reaction Ta(N(CH3)2)3(NH2)* + H* → Ta(N(CH3)2)2(NH2)* + HN(CH3)2* on N-terminated ε-TaN(10-11) by optB88-vdW//rev-vdW-DF2 (remark: the same calculation in rev-vdW-DF2 missed its lab check) -> E_act vs. separately adsorbed reactants 2.15 eV
Sr3Ti2O7 in the Ruddlesden-Popper structure, epitaxial (001) film, +0.5% in-plane biaxial strain, I4/mmm symmetry by r2SCAN+rVV10 (remark: not checked against measurements) -> deformation energy vs. the unstressed lattice 7.7 meV per formula unit, mean in-plane stress (positive for tension) 1.6 GPa
Al(C2H5)Cl2(ads) → Al(C2H5)Cl(ads) + Cl(ads) on NiAl(110) with mixed Al/Ni termination by rev-vdW-DF2 (remark: this method puts whole depositions too far uphill) -> reaction energy for separately adsorbed reactants and products 0.30 eV
the aqueous cleavage of the Si-O bond of SiH3-OSiH3 (a cluster model of hydrogen silsesquioxane) by HF with H3O⁺, 3 further explicit waters, etchant at 1 mol/L, its parts already together, associative path by DLPNO-CCSD(T)/CBS//B3LYP-D4 plus ωB97M-V/SMD solvation (remark: this method missed its lab check; no saddle was found, so a constrained structure stands in for it) -> free energy at 25 °C of the third activated complex (cleavage of the Si-O bond) with the separated reactants taken as zero 28.2 kJ/mol
stepped 4H-SiC(0001) surface with bilayer steps, H-terminated except at the reaction site, reaction SiCl2(g) + CH3* → CH2(SiHCl2)* (insertion in a surface bond) at a surface C atom at a step's edge, adjacent C-H group, surface supercell of 2.62 nm² by r2SCAN+rVV10 -> ΔE_ZPE of the intrinsic activation barrier (adsorbed state → TS) -0.12 eV, zero-point vibrational contribution to the energy of the activated complex, relative to the separated reactants -0.10 eV, change in the pre-reaction adsorption energy on including ZPE 0.03 eV, ZPE(product) − ZPE(separated reactants) -0.01 eV
gas-phase dissociative electron attachment e⁻ + APTES → Si(OEt)3⁻ + NH2CH2CH2CH2, parent molecule: (3-aminopropyl)triethoxysilane by r2SCAN-D4//ωB97X-D3(BJ) (remark: not checked against measurements) -> thermodynamic energy threshold E_thr at 0 K 2.39 eV
gas-phase reaction BH2Et → BH3 + C2H4 by CCSD(T)//PBE0-D3(BJ) (remark: not checked against measurements) -> reaction enthalpy ΔH_r at T = 298 K 133.4 kJ/mol
Ir self-diffusion along the coincidence interface of Ir(111) with Ti(0001), 16:13 lattice match, 13.9° rotation, strains of 2.7% and 2.7% in Ti by RPBE (remark: the same calculation in r2SCAN missed its lab check; an idealized interface; metastable, as the host can rebuild around the defect; the interface's composition is only metastable; a lower structure of the clean boundary exists) -> vacancy migration barrier along [-101] (Ir vacancy) 1.93 eV, vacancy migration barrier along [1-21] (Ir vacancy) 1.93 eV, iridium self-interstitial migration barrier, [-101] direction 0.91 eV, iridium self-interstitial migration barrier, [1-21] direction 0.91 eV
alpha-Al2O3 (R-3c, #167), point defect Mo(Al), charge q = 0, 2S = 3 by PBEsol -> shortest Mo–O distance around Mo (×3) 2.03 Å, stretching force constant between molybdenum and each of its 3 nearest oxygen atoms 12.4 eV/Å², molybdenum–oxygen separation for the 4th to 6th closest neighbouring oxygen atoms 2.08 Å, Mo–O stretching force constant for the 4th to 6th nearest O atoms 9.0 eV/Å²
Ta in the Σ5 (001) twist grain boundary of BCC Mo, most open Mo substitutional site, solute coverage 1/0.99 nm⁻² by r2SCAN (remark: this method missed its lab check) -> E_seg vs. substitutional solute in bulk Mo (E_seg < 0: segregation favored) -0.06 eV
H3PO4 attack on cluster-modeled low-k organosilicate (Si(OSiH3)(CH3)2-OSiH3) in water with Si-O bond rupture, 3 additional explicit water molecules, 1 M etchant, direct pathway without adduct formation by ωB97M-V/C-PCM//B3LYP-D4 (remark: this method missed its lab check; the change with temperature is unreliable) -> log10 of the Eyring rate constant per bond (s⁻¹) at 80 °C and 1 M etchant -3.6, log10 of the Eyring rate constant per bond (s⁻¹) at 160 °C and 1 M etchant -2.6
gas-phase reaction Si2Cl6 + HF → SiFCl3 + SiHCl3 by ωB97M-V//PBE0-D3(BJ) (remark: not checked against measurements; the barrier from the reactants' complex may be much higher) -> one-step activation enthalpy at 298 K relative to the separated reactants 170.5 kJ/mol, Δ‡G (one step, 298 K, 1 bar, from separated reactants) 211 kJ/mol, Δ‡G (one step, 500 K, 1 bar, from separated reactants) 239 kJ/mol, Δ‡G (one step, 700 K, 1 bar, from separated reactants) 266 kJ/mol
gas-phase reaction AlH3(N(CH3)3) → AlH2(N(CH3)3) + H by a collision-limit estimate on PBE0-D3(BJ) with Lindemann falloff (remark: not checked against measurements) -> upper bound on the rate constant as log10(k/s⁻¹), 300 °C, 100 Pa N2 -14.6
amorphous InGaZnO4 of low density (5.24 g/cm³), O atom (bonded to 1 In and 2 Zn; 2.80 Å from the defect) at interstitial H (charge -1; as H on metal; nearest metals Zn at 1.8 Å, In at 1.9 Å, Zn at 2.7 Å, Ga at 2.7 Å and In at 2.8 Å) by r2SCAN (remark: such values missed their lab check; a learned potential made the glass; usually not the lowest form at this charge; includes a lasting rearrangement of the glass) -> ¹⁷O NMR quadrupolar coupling parameter C_Q 4.55 MHz, quadrupole asymmetry parameter η 0.21
a free-standing (-111) film of 5 cation layers cut from monoclinic (P21/c) HfO2, with 4 × (O replaced by 2 F) on each face per 44 Å² cell by r2SCAN+rVV10 (remark: the same calculation in HSE06 missed its lab check; the k-mesh can miss a band edge) -> ionization energy (IE) from the bulk VBM to the mean vacuum level of the two faces 9.97 eV
elementary step Al(CH3)2Cl* + TaBr5* → Al(CH3)2BrCl* + TaBr4* on Al-terminated Al3Ta(110) by rev-vdW-DF2 (remark: this method missed its lab check; further bonds break past the saddle) -> E_act vs. separately adsorbed reactants 0.77 eV
metathesis reaction Ga(C2H5)3 + Si2H6 → GaH(C2H5)2 + CH3CH2SiH2SiH3 in the gas phase by ωB97M-V//ωB97X-D3(BJ) (remark: not checked against measurements) -> enthalpy change of the reaction at 298 K -12.4 kJ/mol, reaction Gibbs free energy (T = 100 °C, p = 1 bar) -22.3 kJ/mol, reaction Gibbs free energy (T = 200 °C, p = 1 bar) -25.2 kJ/mol, reaction Gibbs free energy (T = 300 °C, p = 1 bar) -28.2 kJ/mol, reaction Gibbs free energy (T = 400 °C, p = 1 bar) -31.2 kJ/mol
quartz (SiO2) (P3_221, #154), point defect Cu(i), charge +2, spin 1/2, about C1 symmetry, nucleus: O with 2 Si at 1.65 to 1.67 Å and 1 Cu at 2.26 Å, 2.26 Å from the atom with the most spin by PBEsol on HSE06 geometries (remark: the sign means little, as η is near 1) -> C_Q(¹⁷O) -4.23 MHz
gas-phase dissociation VCl3(NHMe) → VCl2(NHMe) + Cl by PBE0-D3(BJ)//ωB97X-D3(BJ) (remark: not checked against measurements) -> bond dissociation energy (BDE) at 0 K 3.41 eV
single Na atom on freestanding pristine monolayer 1H-WSe2, at the highest point of the minimum-energy path through the sheet by r2SCAN+rVV10 -> E_def of the sheet 6.13 eV
ZrN (Fm-3m, #225), freestanding 1.15 nm (100) film, 5 monolayers by r2SCAN -> geometry-optimised interlayer separation (layers 1 and 2 from the top) 2.269 Å, geometry-optimised interlayer separation (layers 2 and 3 from the top) 2.292 Å, geometry-optimised interlayer separation (layers 3 and 4 from the top) 2.292 Å
Co at the Ru(0001)/N-terminated WC-type TaN(0001) coincidence interface, 1.01 nm² of interface per solute atom, surface cell ratio 16:13, relative rotation 13.9°, residual TaN strain 2.2% / 2.2% by RPBE (remark: not checked against measurements; an idealized interface, with no sites tried inside the TaN) -> segregation energy at the most stable site, relative to a substitutional site in bulk Ru (negative = favorable segregation) -0.36 eV
gas-phase dissociation As(OEt)2⁻ → As(OEt) + OEt⁻ by ωB97M-V//ωB97X-D3(BJ) (remark: not checked against measurements) -> reaction energy for dissociation at 0 K 2.42 eV
bare RuAl(110), Si atom (in C5H16NSi2; bonded to N and 3 C) of reacted SiMe3(NHSiMe3) (split into C5H16NSi2 (on Ru) and CH3 (on Ru)), coverage 1.00 per nm² by r2SCAN on r2SCAN+rVV10 geometries (remark: other products may be lower) -> Bader effective charge of silicon in the ground state 2.86 e, Si Bader charge (core-hole state, incl. hole charge) 2.11 e, increase in the adsorbate's Bader electron population with the core hole (an overestimate of the charge transfer) 0.57